Calculated properties

Formula, Space group, System, Functional, Remark, Substitutional energy [eV]
HfTiCu2Ge4, P4mm, "W substituting for Ti, 1 in 4", r2SCAN+SOC, doubtful: it includes the strain energy of another functional's geometry, 1.77
LaMg2Si2, P4/mmm, "Zn atom occupying a Si lattice site, on 1 of 16 sublattice sites", MACE-MPA-0 (machine-learned potential), -, 0.61
Ta4W3, R-3m, "Nb substituting for Ta (next to 5 Ta and 3 W), 1 in 16", DFT-HSE06, -, -0.04
BaSc2Te4, Cmcm, "Pb atom occupying a Sc lattice site, on 1 of 8 sublattice sites", DFT-HSE06, doubtful: it includes the strain energy of another functional's geometry, 3.47